Computed values

Calculations on Pd₄MgSc₃ (#139) with DFT-r2SCAN (remark: metallic, and in good metals electrons carry most of the heat) yield a bulk over shear modulus of 2.92, a longitudinal sound speed of 4.89 km/s, a transverse sound speed of 2.37 km/s, a mean sound speed of 2.67 km/s, a Debye temperature of 307 K and a minimum lattice thermal conductivity of 0.80 W/(m K).

With r2SCAN+rVV10, we obtain for ordered W₀.₅Mo₀.₅Te₁.₅Se₀.₅ (#187) a bulk over shear modulus of 1.32, a longitudinal sound speed of 3.19 km/s, a transverse sound speed of 1.96 km/s, a mean sound speed of 2.16 km/s, a Debye temperature of 222 K and a minimum lattice thermal conductivity of 0.47 W/(m K).

Calculations on InY₂Se (#166) with r2SCAN+rVV10 (remark: metallic, and in good metals electrons carry most of the heat) yield a bulk over shear modulus of 1.99, a longitudinal sound speed of 4.44 km/s, a transverse sound speed of 2.44 km/s, a mean sound speed of 2.72 km/s, a Debye temperature of 272 K and a minimum lattice thermal conductivity of 0.59 W/(m K).

With DFT-r2SCAN, we obtain for Sr2IrPtSn4 (Amm2) (remark: metallic, and in good metals electrons carry most of the heat) a bulk over shear modulus of 2.12, a longitudinal sound speed of 3.48 km/s, a transverse sound speed of 1.87 km/s, a mean sound speed of 2.09 km/s, a Debye temperature of 214 K and a minimum lattice thermal conductivity of 0.47 W/(m K).

With r2SCAN+rVV10, we obtain for CrS2 (P-3m1) (remark: metallic, and in good metals electrons carry most of the heat) a bulk over shear modulus of 1.87, a longitudinal sound speed of 5.08 km/s, a transverse sound speed of 2.84 km/s, a mean sound speed of 3.16 km/s, a Debye temperature of 364 K and a minimum lattice thermal conductivity of 0.90 W/(m K).

With DFT-r2SCAN, we obtain for Ag4TeSe5 (I4/m) (remark: metallic, and in good metals electrons carry most of the heat) a bulk over shear modulus of 3.03, a longitudinal sound speed of 3.69 km/s, a transverse sound speed of 1.77 km/s, a mean sound speed of 1.99 km/s, a Debye temperature of 211 K and a minimum lattice thermal conductivity of 0.51 W/(m K).

With DFT-r2SCAN, we obtain for RhNi₃Fe₂ (#65) (remark: metallic, and in good metals electrons carry most of the heat) a bulk over shear modulus of 2.30, a longitudinal sound speed of 5.92 km/s, a transverse sound speed of 3.11 km/s, a mean sound speed of 3.47 km/s, a Debye temperature of 456 K and a minimum lattice thermal conductivity of 1.3 W/(m K).

Calculations on Sr2ZnBiAs (P21/m) with r2SCAN+rVV10 yield a bulk over shear modulus of 1.83, a longitudinal sound speed of 3.26 km/s, a transverse sound speed of 1.83 km/s, a mean sound speed of 2.04 km/s, a Debye temperature of 192 K and a minimum lattice thermal conductivity of 0.39 W/(m K).

With DFT-r2SCAN, we obtain for AlSc₄N₂S (#187) (remark: metallic, and in good metals electrons carry most of the heat) a bulk over shear modulus of 1.36, a longitudinal sound speed of 8.33 km/s, a transverse sound speed of 5.07 km/s, a mean sound speed of 5.60 km/s, a Debye temperature of 672 K and a minimum lattice thermal conductivity of 1.7 W/(m K).

Calculations on Al₉Ir₃Hf₂ (#63) with DFT-r2SCAN (remark: metallic, and in good metals electrons carry most of the heat) yield a bulk over shear modulus of 1.52, a longitudinal sound speed of 5.85 km/s, a transverse sound speed of 3.46 km/s, a mean sound speed of 3.83 km/s, a Debye temperature of 457 K and a minimum lattice thermal conductivity of 1.1 W/(m K).

With DFT-r2SCAN, we obtain for Ni₄Si (#87) (remark: metallic, and in good metals electrons carry most of the heat) a bulk over shear modulus of 3.36, a longitudinal sound speed of 6.30 km/s, a transverse sound speed of 2.91 km/s, a mean sound speed of 3.27 km/s, a Debye temperature of 446 K and a minimum lattice thermal conductivity of 1.4 W/(m K).

Calculations on In₃La₈ (#12) with DFT-r2SCAN (remark: metallic, and in good metals electrons carry most of the heat) yield a bulk over shear modulus of 1.78, a longitudinal sound speed of 3.02 km/s, a transverse sound speed of 1.71 km/s, a mean sound speed of 1.90 km/s, a Debye temperature of 177 K and a minimum lattice thermal conductivity of 0.35 W/(m K).